First-principles data

rhombohedral Sr₂Ir₃Cu [R3̄m] was studied in HSE06 hybrid DFT, where its calculated bandgap equals 0.00 eV. Within SCAN, AuCu3-type YTl₃ [Pm3̄m] is found to have a calculated bandgap of 0.00 eV. In experiments on it, the band gap is 0 eV (L1_2, a metal, no gap). trigonal Ca₂SnS₃ [P3̄m1] was studied in M11, where its calculated bandgap equals 6.41 eV. Within HSE06 hybrid DFT, cubic Al₃GaTe₄ [Pm3̄m] is found to have a calculated bandgap of 0.00 eV. Within DFT-LDA, tetragonal InB₄P₄Sb [I4̄] is found to have a calculated bandgap of 1.03 eV. Within HSE12s, rhombohedral Y₂VPt₃ [R3̄m] is found to have a calculated bandgap of 0.00 eV. Within r2SCAN+rVV10, hexagonal LuTaP₂ [P6₃/mmc] is found to have a calculated bandgap of 0.00 eV. triclinic SnHfSiGeO₇ [P1] was studied in HSE06 hybrid DFT, where its calculated bandgap equals 4.12 eV.